Computed values

Q: What does r²SCAN+U give for Zn₃NiFe₈O₁₆ in #5?
A: The net spin moment is 0.00 Bohr magnetons per atom.

Q: What does r²SCAN+U give for ZnPdV2O6 in C2/m?
A: The density is 4.64 g/cm3 and the formation energy ΔEcp relative to the most competing phases is 189 meV/atom.

Task: estimate the PBEsol+DMFT at 600 K, paramagnetic result for YTiRuO₆ in #163 (double counting: following, bands: pbesol, kelvin: 600).
Answer: paramagnetic bandgap Eg calculated with DMFT 1.3 eV, largest screened local moment along one axis from paramagnetic DMFT 2.39 μB and largest equal-time local moment along one axis in DMFT 2.70 μB

Task: estimate the r²SCAN+rVV10 result for Ni₂HfZrS₆ in #149.
Answer: net spin moment 0.00 Bohr magnetons per atom

Q: What does r²SCAN+rVV10 give for SrCdSn in #186?
A: The net spin moment is 0.00 Bohr magnetons per atom.

Task: estimate the r2SCAN result for NbMn₄P₅ in #31 (spin-unpolarized).
Answer: density 6.32 g/cm3, atomisation energy per atom 4.11 eV atom⁻¹ and D(EF) 0.892 per eV per atom

Task: estimate the r2SCAN result for Mn₄Ni₂PdCu₉ in #123.
Answer: net spin moment 0.00 Bohr magnetons per atom

Task: estimate the r2SCAN result for BaLa₂Se₄ in #122.
Answer: formation energy from the elements -2.36 eV atom⁻¹